Crystal; Space group; System; Theory; Remark; Result
monoclinic Cd4ZnSTe4; Cm; neutral vacant Te site (Va_{Te}) (site 2 of 4), 30-atom supercell, elemental reference states; DFT (PBEsol); -; formation energy E_f 2.19 eV
Hf-Pt-Au compound Hf2PtAu; -; thin (001)-oriented layer, ~13 Å thick, indexed on the ordered crystal's axes; r2SCAN meta-GGA; -; vacuum work function 3.09 eV
Si4CGe3; I-42m; N substituting for C, 1 in 8; HSE06 hybrid DFT; -; "calculated max. energy gap near EF 0.660 eV; calculated ε(lowest unoccupied) − ε(highest occupied) 0.000 eV"
tetragonal niobium titanium molybdenum carbide (Nb2TiMoC4); I-4m2; (100) slab, t_film = 4.4 Å; HSE06 hybrid DFT; doubtful; vacuum work function 3.34 eV
Ca3Rh8In; Cm; neutral Ca-on-Rh antisite (site 4 of 4), 36-atom cell, from the pure elements; MACE-MPA-0 (machine-learned potential); -; formation energy E_f 0.83 eV
hexagonal Mg-Y-Zn compound MgYZn; P-62m; -; DFT (PBEsol); -; atomic volume 21.9 A^3/atom
orthorhombic tantalum ruthenium silicide (TaRuSi); Pnma; -; DFT (PBEsol); -; minimum optical phonon frequency ω_min at the Γ point (imaginary modes negative) 94.58 cm^-1
tetragonal Mg-Sc-Rh-Ag compound Mg7ScRh2Ag6; I4mm; -; r2SCAN meta-GGA; -; "average DOS within approximately ±0.4 eV of the Fermi level 0.315 states/eV per atom; alloy formation enthalpy from the P4/mmm parent compounds Sc4RhAg3 and Mg4RhAg3 -28.71 meV/atom"
tetragonal Co-Ag-Cu compound CoAgCu4; P4mm; -; PET-OMat-S (machine-learned potential); -; atomic volume 12.7 A^3/atom
Hg3Zn5FeSe9; P31m; middle pair; r2SCAN+rVV10; doubtful; pair interaction energy E_int (negative values indicate attraction) 0.102 eV
trigonal ZrPtS3Se; P3m1; Cl-on-S substitution (Cl_{S}) (site 3 of 3), substituted fraction x = 1/12; rev-vdW-DF2; doubtful; "net spin magnetisation per cell 0.328 Bohr magnetons; max. atomic spin moment ms 0.052 Bohr magnetons"
Ti4Al3; Cmmm; -; HSE06 hybrid DFT; -; average DOS within approximately ±0.4 eV of the Fermi level 0.444 states/eV per atom